When the reaction AlCl3F* → AlCl2F* + Cl* on Al-terminated D023-ZrAl3(110) is calculated with harmonic transition-state theory on RPBE//rev-vdW-DF2 (remark: no saddle, as the path falls straight to the products), the log10(k_f/s⁻¹) at 200 °C is 13.0, the log10(k_f/s⁻¹) at 300 °C is 13.1, the log10(k_f/s⁻¹) at 400 °C is 13.1 and the log10 of the reverse rate constant in s⁻¹ at 300 °C, per site at unit coverages is 7.4.
We ran PBEsol (partly with r2SCAN force constants) + T-matrix and Boltzmann transport on Ag on In's site in ZnInGaO4 [R3m] (ordered model, neutral, 2 unpaired electrons, averaged over directions) (remark: the same calculation in r2SCAN missed its lab check; leaves out scattering by the defect's spin or reorientation; the change in the bonds probably reaches beyond the atoms calculated; the real, disordered material conducts heat much less well) and found that its critical defect density n_c for a 10% loss of lattice thermal conductivity (LTC) at room temperature is 2.5e+20 cm⁻³.
When the Langmuir–Hinshelwood step H2* + Cl* → HCl* + H* on Si-terminated Mo5Si3(110) is calculated with harmonic transition-state theory on r2SCAN+rVV10//rev-vdW-DF2 (remark: the same calculation in rev-vdW-DF2 missed its lab check on barriers), the log10 of the forward rate constant in site⁻¹ s⁻¹ at 200 °C and unit coverages is -4.0, the log10 of the forward rate constant in site⁻¹ s⁻¹ at 300 °C and unit coverages is -1.7, the log10 of the forward rate constant in site⁻¹ s⁻¹ at 400 °C and unit coverages is 0.0 and the log10 of the reverse rate constant in s⁻¹ at 300 °C, per site at unit coverages is 7.8.
We ran HSE06 ΔSCF on r2SCAN geometries on an O atom (neighbours Ga at 1.86 Å (which has 4 O), Zn at 1.96 Å (4 O), Zn at 2.04 Å (4 O), Zn at 2.05 Å (2 O); 2.43 Å from the defect) at an O vacancy with one H 2.6 Å away (charge -1; as H on metal; the missing O was bonded to 1 Ga and 2 Zn; the metals nearest to the vacant site are Zn at 1.4 Å, Zn at 1.5 Å, Zn at 1.8 Å, Ga at 2.5 Å and Zn at 2.9 Å) in a-GaZnO (Ga:Zn = 1:5) (remark: not checked against measurements; a learned potential made the glass; it may ionize in a larger cell; metals trap two of the electrons, and in HSE06 such forms are almost never as stable as charge +1; without the cell's charged background, about 0.2 eV higher per unit of positive charge) and found that its XPS chemical shift ΔE_b of the O 1s level relative to its mean in the defect-free film is 0.96 eV.
We ran r2SCAN with a full core hole on an O atom (of a hydroxyl; neighbours In at 2.09 Å (which has 5 O), In at 2.16 Å (6 O); H at 0.986 Å; 0.99 Å from the defect) at interstitial H (charge +1; as a hydroxyl; nearest metals Ga at 2.4 Å, In at 2.5 Å, In at 2.5 Å, Zn at 2.7 Å and Ga at 2.9 Å) in amorphous multicomponent oxide with In, Ga and Zn cations in a mole ratio of 1:3:2 (remark: such values missed their lab check; a learned potential made the glass) and found that its defect-induced shift of the same atom's O K-edge onset is 2.35 eV and its O K-edge XAS spectral centroid relative to that of the same atom in the absence of the defect is 1.40 eV.
We ran r2SCAN molecular dynamics on the recoil ejection of HfS4 from the surface of rearranged form of bare monoclinic HfO2(001), then modified (O replaced by S: 8.5 per nm²) (kick along the outward normal to the group HfS4 as a whole with ligands that it shared with its neighbours, which has 2 Hf-O and 7 S-Hf bonds to the surface and whose Hf lies 1.38 Å below the highest atom, 1.06 nm² cell at 0 K, one trajectory after a recoil of 17.59 eV, the departing fragment being the kicked atoms with any ligands that hung on them, less any that have broken away) and found that its kinetic energy of the departing fragment along the surface normal at t = 16.07 fs is 14.50 eV, its kinetic energy of the departing fragment along the surface normal at t = 35.16 fs is 9.59 eV, its kinetic energy of the departing fragment along the surface normal at t = 57.25 fs is 5.75 eV, its kinetic energy of the departing fragment along the surface normal at t = 86.79 fs is 4.46 eV, its kinetic energy of the departing fragment along the surface normal at t = 119.79 fs is 2.55 eV and its kinetic energy of the departing fragment along the surface normal at t = 140.79 fs is 2.11 eV.
When vacancy-compensated monoclinic P21/c HfO2 (12.5 cation% Y, 3.12% of O sites vacant) with the dopants in successively filled adjacent cation layers perpendicular to [010] of the polar phase (unstrained Hf28Y4O62 supercell) is calculated with r2SCAN+rVV10, the mean Bader net atomic charge on yttrium is 2.22 e, the mean Bader net atomic charge on hafnium is 2.72 e and the mean Bader net atomic charge on oxygen is -1.37 e.
When the Cr_{C} defect in diamond (C) (charge 0, spin 1, about Td symmetry, nucleus: Cr with 12 C at 1.78 to 2.57 Å, part of the defect and with the most spin) is calculated with HSE06 (remark: transition-metal guests' couplings missed their lab check; the orbital term is left out, and may be large), the smallest-magnitude principal value of the ⁵³Cr hyperfine tensor is 7.29 MHz, the intermediate-magnitude principal value of the ⁵³Cr hyperfine tensor is 7.29 MHz, the largest-magnitude principal HFCC A_ii(⁵³Cr) is 7.29 MHz and the core-polarization contribution to the ⁵³Cr isotropic hyperfine constant is 54.1 MHz.
When La,Ta-codoped polar orthorhombic ZrO2 (Pca2₁) with 6.25% La and 6.25% Ta on the cation sites (uniform switching through the tetragonal structure, (001) film, ε_biax = 0%, one quasirandom Zr28La2Ta2O64 cell) is calculated with r2SCAN (remark: not checked against measurements), the ferroelectric switching barrier is 31.8 meV per formula unit, the ΔE(reversed − initial), same dopant site occupancy is -6.8 meV per formula unit and the ½ΔP on switching, c-axis component is 48.5 μC cm⁻².
We ran ωB97M-V//r2SCAN+rVV10 on the reaction Ga* + 3 F* + Si(CH3)3(OCH3)(g) → GaF2(OCH3)(g) + SiF(CH3)3(g) at the added Ga atom (originally bonded to 6 F) on GaF3(01-12) slab with one more GaF3 unit (surface unit cell of 2.01 nm²) (remark: r2SCAN+rVV10 missed its lab check on which materials etch) and found that its overall reaction energy, normalized per atom removed is 2.49 eV.
We ran LAK with a full core hole on r2SCAN geometries on an O atom (neighbours Ga at 1.87 Å (which has 4 O), Zn at 2.07 Å (5 O), In at 2.18 Å (5 O), In at 2.18 Å (6 O)) in amorphous multicomponent oxide with In, Ga and Zn cations in a mole ratio of 10:1:1 (no defects, quench #5, broadening = 1 eV, energy calibrated to expt. ZnO peak) (remark: such values missed their lab check; a learned potential made the glass) and found that its E_onset (O K-edge, σ = 0.25 Mb) is 532.48 eV, its O K-edge XAS centroid (528–548 eV) is 538.62 eV, its O K-edge XANES peak energy (peak 1 of 3) is 535.7 eV, its O K-edge XAS peak position (peak 2 of 3) is 545.3 eV and its O K-edge XANES peak position (peak 3 of 3) is 547.1 eV.
When interstitial F near the Si4O5N2/Si(001) interface (within amorphous Si4O5N2, 0.6 Å off interface 2, attached to 1 Si in charge state q = +1, to 1 Si in charge state q = -1) is calculated with HISS (remark: one site in one model; one charge is only metastable; includes a wider rearrangement of the stack; its rebonding leaves an atom further out short of a bond; the defect moves or rebonds away from this site; the same calculation in HSE06 missed its lab check), the (0/-1) charge transition level above the Si VBM is 1.45 eV.
When an O atom (bonded to 1 In, 2 Ga and 1 Zn; to 2 Ga and 1 Zn without the defect; 3.12 Å from the defect) at an O vacancy (charge +2; the missing O was bonded to 2 In and 1 Ga; nearest metals In at 1.4 Å, In at 2.5 Å, Zn at 2.9 Å, Ga at 3.0 Å and Zn at 3.3 Å) in amorphous multicomponent oxide with In, Ga and Zn cations in a mole ratio of 5:1:3 is calculated with LAK on r2SCAN geometries (remark: such values missed their lab check; a learned potential made the glass; includes a lasting rearrangement of the glass), the oxygen-17 quadrupolar coupling C_Q is -2.14 MHz.
When the Ir_{Ti} defect in rutile TiO2 (charge +1, spin 1, about D2h symmetry, nucleus: O with 3 Ti at 1.94 to 1.97 Å, 4.08 Å from the atom with the most spin, mean of 8 alike) is calculated with r2SCAN on HSE06 geometries, the ¹⁷O NQCC is 1.34 MHz and the spin density integrated over the atom's Voronoi cell is 0.005 electrons.
When interstitial nitrogen just below the copper (111) surface (N adlayer at 9.9 at./nm² (5 at./cell), most weakly held atom buried at its energetically preferred site no more than 2.15 Å down, rest of the layer still on the surface) is calculated with rev-vdW-DF2 (remark: the layer reconstructs the surface, and other reconstructions may be lower; metastable, as a structure with a displaced host atom lies over 1 eV lower), the ν_min(N) (lowest of 3 modes, fixed host) is 456 1/cm, the second lowest of the three N normal-mode frequencies in a rigid host is 521 1/cm and the highest of the three vibrational frequencies of N (host atoms fixed) is 560 1/cm.
When an O atom (bonded to 1 In and 3 Zn; 3.01 Å from the defect) at an O vacancy holding one H (charge +1; as H on metal; the missing O was bonded to 1 In and 3 Zn; nearest metals In at 2.0 Å, Zn at 2.1 Å, Zn at 2.3 Å, Zn at 3.1 Å and Zn at 3.2 Å) in amorphous In-Zn oxide (In:Zn = 1:5) is calculated with LAK on r2SCAN geometries (remark: such values missed their lab check; a learned potential made the glass), the oxygen-17 quadrupolar coupling C_Q is -1.56 MHz.